DFT results

Formula & Case & Functional & Remark & Mean defect scattering rate of 2 THz phonons [ns⁻¹] & Mean defect scattering rate of 3 THz phonons [ns⁻¹] & Mean defect scattering rate of 4 THz phonons [ns⁻¹] & Mean defect scattering rate of 6 THz phonons [ns⁻¹] & Mean defect scattering rate of 8 THz phonons [ns⁻¹] & Mean defect scattering rate of 12 THz phonons [ns⁻¹] \\
\hline
AlN & vanadium atom occupying an Al lattice site, charge state 0, 2 unpaired spins, defect concentration 1e20 cm⁻³ & HSE06 (partly with r²SCAN force constants) + T-matrix and Boltzmann transport & the same calculation in r2SCAN missed its lab check; leaves out scattering by the defect's spin or reorientation & 0.34 & 2.7 & 23 & 140 & 64 & 44 \\